DFT results

LDA run on Ba2IrO4 (I4/mmm, tetragonal), (100)-oriented surface, 10.0-Å-thick slab finished: DOS within ~0.2 eV of EF = 0.674 states/eV per atom
r2SCAN+rVV10 run on MgCu3Ga2 (P63/mmc, hexagonal), (10-10)-oriented surface, 3.6-Å-thick slab (remark: doubtful) finished: DOS within ~0.2 eV of EF = 0.365 states/eV per atom
GGA-PBEsol run on Ca4La (R-3m), (11-20) surface, 7.6 Å film finished: DOS within ~0.2 eV of EF = 1.396 states/eV per atom
GGA-PBEsol run on W5Ag (Cmmm), (010) surface, 13.9 Å film finished: DOS within ~0.2 eV of EF = 1.001 states/eV per atom
TASK run on SrIr2In2 (P4/nmm), (100) surface, 6.7 Å film finished: DOS within ~0.2 eV of EF = 0.467 states/eV per atom
LDA run on BaCaSb (P4/nmm) finished: DOS within ~0.2 eV of EF = 1.489 states/eV per atom
LDA run on LaCoGe2, slab cut parallel to the (001) plane, t ≈ 8 Å, outermost Co atoms replaced with Cu finished: DOS within ~0.2 eV of EF = 0.587 states/eV per atom
GGA-PBEsol run on ZrPt6Zn5 (Cmmm, orthorhombic), (010)-oriented surface, 6.0-Å-thick slab finished: DOS within ~0.2 eV of EF = 0.585 states/eV per atom
HISS+SOC run on Mg3Y3PtSi2 (P-62m, hexagonal), (10-10)-oriented surface, 6.2-Å-thick slab finished: DOS within ~0.2 eV of EF = 0.284 states/eV per atom
GGA-PBEsol run on YbHg (Pm-3m, cubic), (110)-oriented surface, 10.4-Å-thick slab (remark: doubtful) finished: DOS within ~0.2 eV of EF = 2.061 states/eV per atom
LDA run on Y3RhGa3Sn2 (P-62m, hexagonal), (10-10)-oriented surface, 6.2-Å-thick slab (remark: doubtful) finished: DOS within ~0.2 eV of EF = 0.663 states/eV per atom
MS-PBEl run on Ca2Pd3 (P4/mbm, tetragonal), (100)-oriented surface, 10.5-Å-thick slab finished: DOS within ~0.2 eV of EF = 0.371 states/eV per atom
HISS run on CoPtNi2 (I-4m2), (100) surface, 9.0 Å film (remark: doubtful: the cells may be in different spin or electronic states, so their differences needn't come from the stated change) finished: DOS within ~0.2 eV of EF = 0.264 states/eV per atom, spin polarisation of the electronic states near the Fermi level = -19.14 %, largest atomic spin magnetic moment = 2.496 μB
r²SCAN run on Ta2NbSi2 (P4/mbm, tetragonal), (100)-oriented surface, 10.0-Å-thick slab finished: DOS within ~0.2 eV of EF = 0.594 states/eV per atom
r²SCAN run on WO2 (Fm-3m, cubic), (110)-oriented surface, 8.6-Å-thick slab finished: DOS within ~0.2 eV of EF = 0.910 states/eV per atom
HSE run on Ti2Mo2N3 (I4/mmm, tetragonal), (100)-oriented surface, 8.4-Å-thick slab finished: DOS within ~0.2 eV of EF = 0.313 states/eV per atom